Within DFT-r2SCAN, AgIn2F7 [No. 166] (-2.25% strain along [0001], no Poisson relaxation) is found to have an energy relative to the unstrained cell of 3.907 meV/atom and a uniaxial stress, positive in tension of -3.527 GPa. CoNi2 [No. 12] (uniaxial [010] strain of -1%) was studied in MEAM (force field), where its energy relative to the unstrained cell equals 0.571 meV/atom and its uniaxial stress, positive in tension equals -1.652 GPa.